DFT results

| Formula | System | Functional | Remark | Et − Ev (0/-1), 4H-SiC [eV] | Depth of the 0/-1 charge transition level below the conduction band edge of 4H-SiC [eV] | Thermodynamic transition level ε(0/-1) relative to the valence band maximum of amorphous SiO2 [eV] | Separation between the amorphous SiO2 conduction-band edge and the 0/-1 trap level, EC − Et [eV] |
|---|---|---|---|---|---|---|---|
| a Si vacancy near the interface of SiO2 on the polar faces of 4H-SiC (model 3) | 5.8 Å into the 4H-SiC from interface 1, the Si face, (0001), of 4H-SiC against SiO2, at a site bonded to 4 C | HSE06 hybrid DFT | one site in one model; the defect moves or rebonds away from this site; this method missed its lab check | 2.32 | 0.82 | 4.76 | 2.71 |